First-principles data

Au1 Nb5 Rh6 (space group Immm) by r²SCAN → free-carrier plasma energy without interband screening 3.31 eV, smallest principal Drude plasma energy ħω_p 2.74 eV, ħω of the lowest plasmon 12.15 eV, plasmonic figure of merit −ε′/ε″ at 633 nm 0.04, solar absorptivity of the opaque material 34 %, fraction of daylight transmitted by a 10-nm-thick film 13 %
C4H8Br2CuN2O4 (space group C2/c) by r2SCAN+rVV10 → net spin moment 0.00 μ_B/atom
SrICl (space group P21/m) by r2SCAN + SOC → bandgap (r2SCAN, SOC included) 4.69 eV
Fe1 Nd1 O3 (space group Pnma) by r2SCAN+U → C11 253 GPa, C12 130 GPa, C13 141 GPa, C22 294 GPa, C23 136 GPa, C33 303 GPa